Computed values

VASP (PBE) gives 0.8 µm of AlAs, doped to 1e15 cm⁻³ (remark: an upper limit) a log10 of the tunnelling current at breakdown of -20 A/cm².
VASP (mBJ) predicts that a 0.6-µm-thick Al3InP4 layer doped at 1 × 10¹⁵ cm⁻³ (remark: an upper limit) has a log10 of the tunnelling current at breakdown of -20 A/cm².
Quantum ESPRESSO (PBE) gives SiC (2H polytype, 20 µm layer, dopant conc. 3E+15 cm⁻³) (remark: an upper limit) a log10 of the tunnelling current at breakdown of -20 A/cm².
Band-to-band tunnelling model with HSE06 gap and PBE momentum matrix elements gives a 4H-BP layer (d = 20 µm, doping N = 7·10¹⁵ cm⁻³) (remark: an upper limit) a log10 of the tunnelling current at breakdown of -20 A/cm².